Crystal  Space group  System  Functional  Remark  ΔE$_{sub}$ [eV]
D022 TaAl3  I4/mmm  Fe substituting for Al (site 1 of 2), 1 in 27  DFT-r2SCAN  -  0.85
tetragonal HfNi$_2$Si$_2$ (hafnium nickel silicide)  I4/mmm  In$_{Si}$ defect, 1 in 10  BEEF-vdW  -  2.66
cubic Cu$_4$InSb (copper indium antimonide)  F$\bar{4}$3m  Ge$_{Sb}$ defect, 1 in 4  DFT-r2SCAN  doubtful  -0.03
cubic RhCo$_3$N (rhodium cobalt nitride)  Pm$\bar{3}$m  O$_{N}$ defect, 1 in 8  DFT-PBEsol  -  -0.74
cubic Cr$_{23}$C$_6$ (chromium carbide)  Fm$\bar{3}$m  Si$_{C}$ defect, 1 in 6  DFT-r2SCAN  -  1.85
hexagonal WC  -  vanadium replacing tungsten, 1 in 18  vdW-DF2  doubtful: it includes the strain energy of another functional's geometry  -0.05
hexagonal WRuB$_4$ (tungsten ruthenium boride)  P$\bar{6}$m2  Hf$_{W}$ defect, 1 in 4  SCAN  doubtful: it includes the strain energy of another functional's geometry  0.86
monoclinic Cd$_2$Sn$_2$P$_3$Sb  C2  Se$_{P}$ defect (site 2 of 2), 1 in 12  rev-vdW-DF2  doubtful: it includes the strain energy of another functional's geometry  -0.27
orthorhombic YAlGeO$_5$  Pbam  Si$_{Al}$ defect, 1 in 4  MACE-MPA-0 (machine-learned potential)  -  1.57
Sc2HfRh9  P4/mmm  Zr substituting for Sc, 1 in 8  DFT-r2SCAN  -  -0.33
rocksalt PbSe  Fm$\bar{3}$m  Zr$_{Pb}$ defect, 1 in 16  DFT-r2SCAN  doubtful  -0.58
tetragonal Pt-Au-Ag-Zn compound PtAuAgZn  P4mm  Ni$_{Pt}$ defect, 1 in 8  DFT-r2SCAN  -  0.83
WMnRu2  Fm-3m  Hf substituting for W, 1 in 8  DFT-PBEsol  -  -1.45
monoclinic Ta$_2$PdS$_6$ (tantalum palladium sulfide)  C2/m  Ru$_{Ta}$ defect, 1 in 6  r²SCAN+D3(BJ)  -  3.49
Sr3AlO  Pm-3m  N substituting for O, 1 in 8  vdW-DF-cx  doubtful: it includes the strain energy of another functional's geometry  3.74
tetragonal Ba$_2$Ga$_3$Al$_4$Ge (barium gallium aluminum germanide)  P$\bar{4}$m2  Cu$_{Ge}$ defect, 1 in 4  DFT-r2SCAN  -  0.36